Calculated properties

At the HSE06 level, Hf2VPt (P4/mmm) shows a ΔHf of -0.5 eV per atom.

At the PET-OMat-S (machine-learned potential) level, CaZn2Se3 (P3m1) shows a ΔHf of -1.0 eV per atom.

At the PBEsol level, Y3Pt2Zn (P4/mmm, tetragonal) shows a ΔHf of -0.9 eV per atom.

At the r2SCAN level, CaCdF4 (Pmmn, orthorhombic) (superlattice, 2/2 stacking) shows a ΔHf of -3.4 eV per atom.

According to HSE06, ZrMoSi2 (P21/m, monoclinic) has a ΔHf of -0.6 eV per atom.

According to r2SCAN-L, Cu2Si (Immm) (remark: doubtful: it includes the strain energy of another functional's geometry) has a ΔHf of 0.1 eV per atom.

At the HSE06 level, ZrPdSn (P63/mmc, hexagonal) (remark: doubtful: it includes the strain energy of another functional's geometry) shows a ΔHf of -0.8 eV per atom.

At the OFR2 level, MgScZr2 (Pmm2, orthorhombic) shows a ΔHf of 0.0 eV per atom.